Crystal, Symmetry, Case, Functional, Remark, Result, measured
Mg2BiO4, I41/amd, -, HISS, -, DOS near EF (about ±0.4 eV) 0.260 states/eV per atom, -
MgZn4O5, R3m, -, MACE-MPA-0 (machine-learned potential), -, C44 37.08 GPa; polycrystalline Poisson's ratio ν (Hill average) 0.347, -
scheelite-type YVO4, I41/a, "neutral Y-on-V antisite, 24-atom cell", DFT-HSE06, -, theoretical electronic gap between occupied and empty levels 1.718 eV; net spin magnetic moment per cell 2 μ_B; largest on-site spin moment 0.510 μ_B, -
Au6AgIn2Sb, "Cm, monoclinic", -, mBEEF, -, DOS near EF (about ±0.4 eV) 0.278 states/eV per atom, -
CuSe2Cl, P21/c, "sheet, 2 layers", HISS+SOC, -, theoretical energy band gap 1.93 eV, "bulk CuSe2Cl (P21/c): optical gap = 1.6 eV (single crystal, 298 K, spectral reflectance)"
Hf3S5Te, "P31m, trigonal", "2D sheet, 1L", rVV10, -, electron band mass 0.43 m₀, -
TiMoN, "P4/nmm, tetragonal", -, AM05, -, theoretical energy band gap 0.00 eV, -
YbRh2Si2, "I4/mmm, tetragonal", "Fe_Rh center, substitution level 1/10", r2SCAN+rVV10, doubtful, DOS near EF (about ±0.4 eV) 2.261 states/eV per atom, -